Simulation summary

PBEsol predicts that Hf substituting for Ta (11-fold site) in TaRuB in Pmma (1 in 12) has a ΔE_sub of -0.74 eV.
LDA predicts that Ag3CuAl2 in P4mm, tetragonal has a theoretical band gap of 0.00 eV.
PBEsol predicts that a Na atom occupying an Ir lattice site in CuAu-type NbIr (1 in 16) has a density of states within about 0.4 eV of the Fermi energy of 0.766 states/eV per atom.
HSE06 predicts that a neutral Cu vacancy in Au2CuZn4 in R-3m, rhombohedral (28-atom cell, from the pure elements) (remark: doubtful: it includes the strain energy of another functional's geometry) has a formation energy E_f of 0.46 eV.
r2SCAN gives a (10-11)-oriented W4Ni9 surface in R-3m, rhombohedral (11.8 Å film) a density of states within about 0.2 eV of the Fermi energy of 1.062 states/eV per atom.
LDA gives a P atom occupying a C lattice site (site 2 of 3) in Sn2Ge7C3 in Cm, monoclinic (1 in 9) a density of states within about 0.4 eV of the Fermi energy of 0.105 states/eV per atom.
r2SCAN predicts that the (001) surface of AlVO4 in C2/m (12.1 Å film) has an ionisation energy of 7.38 eV.
PBEsol gives La4Pd2Ag5 in P2/m, monoclinic a lowest q = 0 optical phonon frequency ν_opt (minus sign if imaginary) of 36.12 cm^-1.
HSE03 gives an Y atom occupying a Sc lattice site in ScPdSi in P31m, trigonal (1 in 9) a density of states within about 0.4 eV of the Fermi energy of 0.427 states/eV per atom.
HISS gives the (010) face of bowieite (Rh2S3) (6.0 Å film) a theoretical direct band gap of 0.800 eV. Experimentally, bulk Rh2S3 (orthorhombic, Pbcn) has a band gap of 0.8 eV (thermal gap).
HSE06 predicts that AgCuZn2 in I-4m2, tetragonal (remark: doubtful: it includes the strain energy of another functional's geometry) has a formation energy per atom of -0.05 eV atom⁻¹.
OFR2 predicts that a neutral In vacancy (site 3 of 5) in ordered In0.625Al0.375Sb in Pm, monoclinic (32-atom cell, from the pure elements) (remark: doubtful: it includes the strain energy of another functional's geometry) has a formation energy E_f of 2.64 eV.